Compound  Space group  System  Theory  Result
NaEuAsS4  Ama2  (110) surface, ending in S over S and S, from the bulk band edges  HSE06  E_vac − E_CBM 4.3 eV
monoclinic FO3SeY  No. 11  chlorine at the oxygen position, Wyckoff site 2e at 0.08, 0.25, 0.48, growth conditions giving the lowest defect formation energy  r²SCAN with HSE06 band edges  formation energy at the VBM for charge state +1 -0.42 eV; formation energy at the VBM for charge state 0 1.82 eV; formation energy at the VBM for charge state -1 5.00 eV
triclinic CoMnO12V4  No. 1  (01-1) face, outermost layer 2 O, subsurface MnV2O2, from the bulk band edges  r²SCAN+U  VBM depth below vacuum 7.5 eV
orthorhombic CeTe3  No. 63  -  r²SCAN+rVV10  monolayer DOS at E_F 0.43 per eV per atom; work function W of the 2D sheet 5.04 eV; single-layer total magnetization 0.86 μB per formula unit; layer thickness z_max − z_min from atomic coordinates 9.28 Å; bulk layer spacing d 13.00 Å